First-principles data

At the PBEsol level, CsRb2Au3Bi2 [R-3m] (remark: doubtful) shows a relative permittivity εr (electronic contribution, averaged over directions) of 10.79 and a n∞ (orientational average) of 3.285.

Measurements on unstrained TiO2 (anatase, I41/amd) find an electronic permittivity of 6.25 (at 600 nm) and a refractive index of 2.56 (single crystal, at 589 nm, natural mineral). According to PBEsol, anatase (TiO2) (+4.5% [001]/[100] shear strain) has a relative permittivity εr (electronic contribution, averaged over directions) of 6.665 and a n∞ (orientational average) of 2.582.

At the PBEsol level, Cs2Na2Mg4Sb3As [#107] (remark: doubtful) shows a relative permittivity εr (electronic contribution, averaged over directions) of 8.235 and a n∞ (orientational average) of 2.870.

At the LDA level, NaRa2O6I [#225] shows a relative permittivity εr (electronic contribution, averaged over directions) of 3.660, a n∞ (orientational average) of 1.913 and a birefringence (ne − no) of 0.000.

At the AK13 level, Na2SrAsF [#123] shows a relative permittivity εr (electronic contribution, averaged over directions) of 4.968 and a n∞ (orientational average) of 2.229.

At the r2SCAN level, Ag6As2O6SeS [#146] (remark: doubtful) shows a relative permittivity εr (electronic contribution, averaged over directions) of 6.461 and a n∞ (orientational average) of 2.542.

According to r2SCAN, Ba3HfSn2O9 [#164] has a relative permittivity εr (electronic contribution, averaged over directions) of 4.235, a n∞ (orientational average) of 2.058 and a birefringence (ne − no) of -0.001.

According to PBEsol, Ag2GaBSSe3 [P1] (remark: doubtful) has a relative permittivity εr (electronic contribution, averaged over directions) of 9.192 and a n∞ (orientational average) of 3.032.

At the PBEsol level, RbO2Cl [Cmcm] shows a relative permittivity εr (electronic contribution, averaged over directions) of 2.591 and a n∞ (orientational average) of 1.610.

At the r2SCAN level, Na2Be2SbAs [#164] (superlattice, 2/2 stacking) shows a relative permittivity εr (electronic contribution, averaged over directions) of 7.896 and a n∞ (orientational average) of 2.810.

According to AM05, CaAgPO4 [#82] has a relative permittivity εr (electronic contribution, averaged over directions) of 2.803, a n∞ (orientational average) of 1.674 and a birefringence (ne − no) of -0.015.

At the SOGGA level, PbCO2Cl [#12] (biaxial ε∥ = +2%, (010) plane) shows a relative permittivity εr (electronic contribution, averaged over directions) of 4.484 and a n∞ (orientational average) of 2.118.

According to r2SCAN+D4, CsBrF2 [#58] (external pressure of 8 GPa) has a relative permittivity εr (electronic contribution, averaged over directions) of 2.923 and a n∞ (orientational average) of 1.710.

At the PBEsol level, CsGeSb [P3m1] (remark: doubtful) shows a relative permittivity εr (electronic contribution, averaged over directions) of 22.72 and a n∞ (orientational average) of 4.767.

According to r2SCAN+D3(BJ)-ATM, MgGa2HfO6 [#146] (+2.4% strain applied along the [11-20] axis) has a relative permittivity εr (electronic contribution, averaged over directions) of 3.958 and a n∞ (orientational average) of 1.989.

According to PBEsol, SrCu2SiSSe3 [#1] (remark: doubtful) has a relative permittivity εr (electronic contribution, averaged over directions) of 7.873 and a n∞ (orientational average) of 2.806.

According to HLE16, Li2PtO3 [#12] (+0.75% strain applied along the [100] axis) has a relative permittivity εr (electronic contribution, averaged over directions) of 5.260 and a n∞ (orientational average) of 2.294.

According to PBEsol, Sc2In3AlN6 [#65] (remark: doubtful) has a relative permittivity εr (electronic contribution, averaged over directions) of 9.199 and a n∞ (orientational average) of 3.033.

According to PBEsol, LaYSe4 [#12] has a relative permittivity εr (electronic contribution, averaged over directions) of 8.770 and a n∞ (orientational average) of 2.961.

According to AM05, Ba2BiTaO6 [#148] has a relative permittivity εr (electronic contribution, averaged over directions) of 5.614, a n∞ (orientational average) of 2.369 and a birefringence (ne − no) of -0.022.

According to PBEsol+D3(BJ), Cs2NaAlCl6 [#225] has a relative permittivity εr (electronic contribution, averaged over directions) of 2.902, a n∞ (orientational average) of 1.704 and a birefringence (ne − no) of 0.000.

At the PBEsol level, Ag2HgCl2Br2 [#5] (+1.12% [001]/[010] shear strain) (remark: doubtful) shows a relative permittivity εr (electronic contribution, averaged over directions) of 4.525 and a n∞ (orientational average) of 2.127.

At the r2SCAN+D3(BJ)-ATM level, Sr2HfPtO6 [#12] (+3% (001) biaxial strain, out-of-plane dimension fixed) shows a relative permittivity εr (electronic contribution, averaged over directions) of 5.229 and a n∞ (orientational average) of 2.287.

At the PBEsol level, InAl3PAs3 [P3m1] (remark: doubtful) shows a relative permittivity εr (electronic contribution, averaged over directions) of 9.983 and a n∞ (orientational average) of 3.160.